r2SCAN+U run on monoclinic Bi2FeO2F4 in P21/c, #14 finished: magnetic moment = 0.00 μB/atom